Simulation summary

When the reaction [C2H5O]* + MoO2Cl2 → Cl* + [C2H5O]MoO2Cl* at a full inhibitor layer of ethanol (bound by EtOH → C2H5O* + ½ H2; 5.7 per nm²), less one molecule per cell, on bare Ru(0001) (1.57 nm² cell, gas at 10 Pa) is calculated with transition-state theory on optB88-vdW//r2SCAN+rVV10 (remark: not checked against measurements; the adsorbed precursor is ionized, so this holds only at about one per cell; the product can fall back, so it assumes a further step that takes 1 s; with estimated vibrations), the log10 of the site-normalized net reaction rate in s⁻¹ at 250 °C, with competing channels neglected is 4.2, the log10 of the site-normalized net reaction rate in s⁻¹ at 400 °C, with competing channels neglected is 1.7 and the log10 of the site-normalized net reaction rate in s⁻¹ at 550 °C, with competing channels neglected is -1.0.
When the reaction HfCp2Cl2 → C10H9Cl2Hf* + H* (by C-H scission; HfCp2Cl2 = dichlorobis(cyclopentadienyl)hafnium) at a full inhibitor layer of acetylacetone (enol) (bound by Hacac → C5H7O2* + ½ H2; 2.7 per nm²) on clean W(110) (cell footprint 1.48 nm², gas pressure set to 10 Pa) is calculated with transition-state theory on r2SCAN+rVV10 (remark: not checked against measurements; assumes that the H is carried off; with estimated vibrations), the log10 of the site-normalized net reaction rate in s⁻¹ at 150 °C, with competing channels neglected is -28.2, the log10 of the site-normalized net reaction rate in s⁻¹ at 250 °C, with competing channels neglected is -23.2 and the log10 of the site-normalized net reaction rate in s⁻¹ at 350 °C, with competing channels neglected is -19.7.
We ran transition-state theory on ωB97M-V//r2SCAN+rVV10 on the reaction Ru(tmm)(CO)3 → Ru(tmm)(CO)2* + CO (Ru(tmm)(CO)3 = tricarbonyl(trimethylenemethane)ruthenium) at a full inhibitor layer of HCOOH (bound by HCOOH + OH* → CHO2* + H2O; 4.1 per nm²) on amorphous SiO2 with 4.1×10¹⁴ OH/cm² (cell footprint 1.45 nm², gas pressure set to 10 Pa) (remark: not checked against measurements; an unconfirmed saddle; one patch of a glass that a learned potential made; the separated products may be too high; the slab has a lower form; with estimated vibrations) and found that its log10 of the site-normalized net reaction rate in s⁻¹ at 150 °C, with competing channels neglected is -14.5, its log10 of the site-normalized net reaction rate in s⁻¹ at 250 °C, with competing channels neglected is -12.1 and its log10 of the site-normalized net reaction rate in s⁻¹ at 350 °C, with competing channels neglected is -10.4.
When the reaction O-H* + Ru(chd)(CO)3 → O-Ru(CO)3(chd·H)* (Ru(chd)(CO)3 = tricarbonyl(1,3-cyclohexadiene)ruthenium) on TiN(111) with a full monolayer of O at the next-layer N lattice sites and 1/3 ML H bonded to O (cell footprint 0.93 nm², gas pressure set to 10 Pa) is calculated with transition-state theory on rev-vdW-DF2//r2SCAN+rVV10 (remark: this method missed its lab check on sticking probabilities; with estimated vibrations), the log10 of the site-normalized net reaction rate in s⁻¹ at 150 °C, with competing channels neglected is -17.5, the log10 of the site-normalized net reaction rate in s⁻¹ at 250 °C, with competing channels neglected is -14.1, the log10 of the site-normalized net reaction rate in s⁻¹ at 350 °C, with competing channels neglected is -11.8 and the log10 of the site-normalized net reaction rate in s⁻¹ at 450 °C, with competing channels neglected is -10.5.